First-principles data

With r2SCAN+rVV10, we obtain for the reaction O-H* + Mn(EtCp)2 → O-Mn(EtCp)* + EtCpH (first ligand exchange) on hydroxylated α-Al2O3(0001) with 15.3 bridging OH/nm² (1.37 nm² surface cell) a formed Mn-O bond length in the final state (FS) of 2.19 Å.